Cs2GdErTe4 [P-3m1] by r2SCAN+rVV10 -> volume 38.7 Å³ per atom
Sc6RuP2 [P-62m] by DFT (r2SCAN) -> volume 19.3 Å³ per atom
ScZrW4 [F-43m] by DFT (r2SCAN) -> volume 18.4 Å³ per atom
SrAl3 [Pmmn] by DFT (r2SCAN) -> volume 23.3 Å³ per atom
Ni2TaIn [P4/mmm] by DFT (r2SCAN) -> volume 15.0 Å³ per atom
LiYCu2As2 [P-3m1] by DFT (r2SCAN) -> volume 16.4 Å³ per atom
La4Ge2Bi [I-42d] by DFT (r2SCAN) -> volume 31.3 Å³ per atom
Tl3YBi2S6 [C2/m] by r2SCAN+rVV10 -> volume 26.4 Å³ per atom
Sc5CoIn2 [Pbam] by DFT (r2SCAN) -> volume 21.5 Å³ per atom
MoPd6Zn [P4/mmm] by DFT (r2SCAN) -> volume 14.7 Å³ per atom
Y6CO5 [C2/m] by DFT (r2SCAN) -> volume 14.2 Å³ per atom
Ba2SrZn9 [R-3m] by DFT (r2SCAN) -> volume 22.4 Å³ per atom
Nb6W2Mo [C2/m] by DFT (r2SCAN) -> volume 17.1 Å³ per atom
BiCuTeO6 [P2/c] by r2SCAN+U -> volume 13.8 Å³ per atom
GdICl2 [C2/m] by r2SCAN+rVV10 -> volume 35.2 Å³ per atom
Ca2Pd(PO4)2 [C2/m] by DFT (r2SCAN) -> volume 13.2 Å³ per atom